Calculated properties

## HCOOH(ads) → HCOO(ads) + H(ads) on acetylacetonate-covered Ir(211) (1.6 ligands/nm²), 1.82 nm² cell, acac: acetylacetonate
rev-vdW-DF2 results
remark: this method missed its lab check on clean surfaces' barriers; the layer has a lower arrangement that the search missed; counts from the reactant's rearranged layer; the top may be too high, as its layer is in a higher form than the reactant's; the search may have missed a lower arrangement of the layer; the clean surface's cell may differ in width
ΔΔE_TS (covered − clean, each vs. gas phase): 0.19 eV

## tetragonal ditungsten nitride in I4_1/amd, isolated [001] wire in vacuum, 0.48 nm in diameter,, 12 atoms per repeat, as W8N4, 300 K, current along the wire
r2SCAN meta-GGA results
remark: not checked against measurements; magnetic here, unlike the bulk, perhaps spuriously; functionals differ widely on its moments; another spin state competes
ballistic electrical conductance for a chemical potential shift of -0.2 eV: 0.742 G₀
ballistic electrical conductance for a chemical potential shift of -0.1 eV: 0.286 G₀
ballistic electrical conductance for a chemical potential shift of +0.1 eV: 0.842 G₀
ballistic electrical conductance for a chemical potential shift of +0.2 eV: 1.70 G₀

## perovskite-phase SrZrO3 with Ga occupying 1 of the Zr sites and F occupying 1 of the O sites in 8 formula units, lowest arrangement found, stress-free, space group P1, pseudocubic axes a ≤ b ≤ c, single domain at 0 K and fixed strain
r2SCAN+rVV10 with PBEsol's Born charges and ε∞ results
remark: this method missed its lab check; the cell is polar, so this may be a frozen ferroelectric's response
lowest principal static k-value: 26.8
middle eigenvalue of the static dielectric tensor: 29.1
highest principal value of the static permittivity tensor: 37.5

## indium gallium oxide (amorphous, 1 In per 1 Ga), O atom (bonded to 1 In and 2 Ga; 2.31 Å from the defect) at an O vacancy (charge 0; the missing O was bonded to 2 In and 2 Ga; nearest metals Ga at 1.3 Å, In at 1.9 Å, In at 2.2 Å, Ga at 2.6 Å and Ga at 3.6 Å)
r2SCAN meta-GGA results
remark: not checked against measurements; a learned potential made the glass; with the core hole its sign may differ
O 1s XPS binding energy shift (initial-state approximation) referenced to the mean of all O sites in the defect-free film: 0.27 eV
initial-state O 1s core-level binding energy shift relative to the same atom in the defect-free structure: 0.18 eV

## Si2Cl6* → SiCl2SiCl3* + Cl* on Si-terminated tetragonal MoSi2(112) with 16.9 preadsorbed Si atoms/nm², 1.24 nm² cell
harmonic transition-state theory on optB88-vdW//rev-vdW-DF2 results
remark: the same calculation in rev-vdW-DF2 missed its lab check on clean surfaces' barriers; the layer has a lower arrangement that the search missed; the surface itself rearranges; counts from the reactant's rearranged layer; DFT didn't follow the whole path; may be too fast, as any rise to the separated fragments isn't counted
log10 of the reactive uptake coefficient per gas-surface collision at T = 300 °C: -0.5

## ZrSSe on ZrSe2 with the S plane at the interface (S-Zr-Se upward), midway between AbC AcB and AbC BaC stacking, sites lettered from the bottom, anions in capitals, strained to a common lattice
HSE06-D3(BJ) on r2SCAN+rVV10 geometries results
remark: not checked against measurements
potential step (top vacuum minus bottom vacuum): -66.8 mV

## reaction AlH2(N(CH3)3)* → AlH2* + N(CH3)3* on Al/Cu-terminated θ-CuAl2(101)
harmonic transition-state theory on r2SCAN+rVV10//rev-vdW-DF2 results
remark: the same calculation in rev-vdW-DF2 missed its lab check on barriers
log₁₀ of the forward rate constant kf (s⁻¹) at 200 °C: 5.2
log₁₀ of the forward rate constant kf (s⁻¹) at 300 °C: 6.8
log₁₀ of the forward rate constant kf (s⁻¹) at 400 °C: 7.8
log10 of the reverse reaction rate per site in s⁻¹ at unit coverages and 300 °C: 6.8

## gaseous GaCl(OH), name: chloro(hydroxo)gallium
binary-encounter-Bethe (BEB) theory on G0W0 levels//ωB97X-D3(BJ) results
remark: not checked against measurements
electron ionization (EI) cross-section peak energy: 78 eV

## adsorbate-free cubic-phase TaN(100) with structural distortion, Cl atom (bonded to W, and to Ta of the surface; Cl-W 2.51 Å, Cl-surface Ta 2.46 Å; one of 2 alike) of intact adsorbed WCl5, coverage 0.65 per nm²
PBEsol ΔSCF on r2SCAN+rVV10 geometries results
remark: not checked against measurements; the thin slab distorts; the surface is metastable, as it has a lower form; the slab is probably too thin, so it may be 0.4 eV off
Cl 2p3/2 binding energy shift relative to Cl bonded to H in gas-phase HCl (work function of the adsorbate-free surface added): -4.63 eV

## V_Ga near the Al2SiO5/GaN(0001) interface, 6.1 Å into the GaN from interface 1, the Ga face, (0001), of GaN against Al2SiO5, at a site bonded to 4 N
r2SCAN meta-GGA results
remark: one site in one model; the defect moves or rebonds away from this site; not converged with the cell's size; a broken-symmetry spin state; the same calculation in HSE06 missed its lab check
effective electron correlation energy, U_eff, of the defect in charge state +2: 0.19 eV

## interstitial chlorine in amorphous indium gallium zinc oxide (In:Ga:Zn = 1:1:4), at a site where it rests at charge -1 as a chloride ion, with Cl bonded to Zn at 2.45 Å, Zn at 2.49 Å, Zn at 2.65 Å, Zn at 2.76 Å, Fermi level at the conduction band minimum, against ½Cl2
HSE06 (relaxed in HSE06) results
remark: a learned potential made the glass; not checked against measurements; one site in one model; includes a lasting rearrangement of the glass
formation energy in charge state -1: -0.93 eV

## non-crystalline In–Ga–Zn oxide with [In]:[Ga]:[Zn] = 10:1:1, In atom (bonded to 6 O; to 5 O without the defect; 3.37 Å from the defect) at an O vacancy holding one H (charge +1; as H on metal; the missing O was bonded to 4 In; nearest metals In at 2.0 Å, In at 2.5 Å, In at 2.6 Å, In at 3.4 Å and In at 4.2 Å)
HSE06 on r2SCAN geometries results
remark: such values missed their lab check, which had only other elements; a learned potential made the glass
¹¹⁵In NMR quadrupolar coupling parameter C_Q: -250 MHz

## clean (110) surface of molybdenum, band of the up-and-down vibration of H bonded to three Mo (mixed with the in-plane vibration of H bonded to three Mo; one mode per cell) at the reacting site before the step OMe* + H* → MeOH (earlier: MeOH dissociates at a bond to H), 1.1 nm² cell
r2SCAN+rVV10 results
remark: not checked against measurements
absolute IR intensity A per cell (E-field perpendicular to the surface): 0.6 km/mol

## OH-terminated SiO2(101) (α-cristobalite, single silanols, 4.9 OH nm⁻²), etch step (*O)Si(CH3)3 + HF(g) + H2O(g) → *OH + H2O(g) + SiF(CH3)3(g) (HF breaking the last Si-O back bond, with H2O as the proton's relay), 1.63 nm² cell
RPBE//r2SCAN+rVV10 results
remark: not checked against measurements
E_coads (both molecules before reaction, negative when bound): -0.60 eV
energy of reaction for infinitely separated reactants and products: -0.52 eV
energy of the adsorbed products relative to the separated reactants: -0.84 eV
E(both gaseous products desorbed) − E(both adsorbed): 0.32 eV

## 4H-silicon carbide, (S_C + V_C) complex, 4H polytype, charge 0, on the C site with 4 Si at 1.88 to 1.90 Å, atom: C with 4 Si at 1.86 to 2.20 Å, 3.0 Å from the defect
PBEsol ΔSCF on r2SCAN geometries results
remark: such values missed their lab check
ΔEB(C 1s) relative to the same site in the perfect lattice: -0.45 eV
C 1s core-level shift with respect to the site-averaged pristine bulk value: -0.42 eV

## reactant complex (RC) of the protolysis Sc(NH2)2Br(g) + NH3(g) → Sc(NH2)3(g) + HBr(g), singlet
PBE0-D3(BJ)//ωB97X-D3(BJ) results
remark: not checked against measurements
ΔH_298 with respect to the isolated reactants: -116.7 kJ/mol

## inward diffusion of F at the Si-terminated PtSi(011) surface, axes b < a < c, the most weakly bound atom of an adsorbed layer of 5.1 F atoms/nm² (4 per cell), with the others left on the surface, from its most stable site up to 2.37 Å deep to that 2.37 to 4.73 Å deep
rev-vdW-DF2 results
remark: not checked against measurements
overall activation barrier Ea (not ZPE-corrected): 1.85 eV
ZPE correction to the activation energy: -0.01 eV
pre-exp. factor (300 °C): 4e+12 s⁻¹

## a bilayer of SnSSe (S-Sn-Se from the bottom) on ZrSe2 in AbC AcB stacking, sites lettered from the bottom, anions in capitals, strained to a common lattice
rev-vdW-DF2 results
remark: not checked against measurements; rough, as the gap is nearly or fully closed; sensitive to the choice of valence shells
spacing of the atomic planes bounding the van der Waals gap: 2.942 angstrom

## gas-phase proton-transfer reaction WHCl5 + H2 → WH2Cl4 + HCl
r2SCAN-D4//ωB97X-D3(BJ) results
remark: the same calculation in ωB97M-V missed its lab check on transition metals' reaction enthalpies
molar reaction enthalpy ΔrH at T = 298 K: 35.5 kJ/mol

## Ge(111) capped by a monolayer of Br, one on each topmost Ge, etch step (*Ge)3GeBr + Cl2(g) → (*Ge)2GeBrCl + *GeCl (Cl2 breaking the Ge-Ge back bond), 1.25 nm² cell
rev-vdW-DF2//r2SCAN+rVV10 results
remark: not checked against measurements; other bonds change too
reaction energy ΔEr from the isolated reactants to the product: -0.72 eV

## reaction Ru(CH3)Cp(CO)2* → RuCp(CO)2* + CH3* on Ru(0001) precovered with 10.1 H per nm², 1.59 nm² cell
harmonic transition-state theory on rev-vdW-DF2 results
remark: this method missed its lab check on clean surfaces' barriers; the search may have missed a lower arrangement of the layer; may be too fast, as any rise to the separated fragments isn't counted
log₁₀ of the forward rate constant kf (s⁻¹) at 200 °C: 8.4
log₁₀ of the forward rate constant kf (s⁻¹) at 300 °C: 9.3
log₁₀ of the forward rate constant kf (s⁻¹) at 400 °C: 9.9
log₁₀ of the reaction probability per gas-surface collision at 300 °C, without blocking by the layer: 0.0

## B4 zinc oxide, Mo_Zn, charge +2, 2 unpaired electrons, no free-carrier scattering, 1e20 defects/cm³
r2SCAN + T-matrix and Boltzmann transport results
remark: this method missed its lab check on dopants that give free carriers; leaves out scattering by the defect's spin or reorientation; the longest shear waves are probably too slow; rough, as an atom is too loosely held to be harmonic; its structure depends on the supercell's size
average defect scattering rate of 0.5 THz phonons from mass contrast alone: 0.0028 ns⁻¹
average defect scattering rate of 1 THz phonons from mass contrast alone: 0.045 ns⁻¹

## gas-phase proton-transfer reaction SiCl(CH3)(OCH3)2 + CH3OH → SiCl(OCH3)3 + CH4
transition-state theory with Eckart tunneling on PW6B95-D3(BJ)//ωB97X-D3(BJ) results
remark: the same calculation in ωB97M-V missed its lab check on rates
log10 rate constant (cm3 molecule-1 s-1, 100 °C, high-P limit): -37.0
log10 rate constant (cm3 molecule-1 s-1, 200 °C, high-P limit): -32.5
log10 rate constant (cm3 molecule-1 s-1, 300 °C, high-P limit): -29.5
log10 rate constant (cm3 molecule-1 s-1, 400 °C, high-P limit): -27.3

## aqueous cleavage of the Si-N bond of the silicon oxynitride cluster model Si(OSiH3)(NH2)2-NHSiH3 by two HF, 3 further explicit waters, etchant at 1 mol/L, its parts already together, an alternative to the lowest path found, associative path
ωB97M-V/SMD//B3LYP-D4 results
remark: this method missed its lab check; ωB97M-V's Si-N barriers are far below those from measured etch rates
largest free energy barrier at 25 °C measured from the reactants or any preceding minimum: 51.1 kJ/mol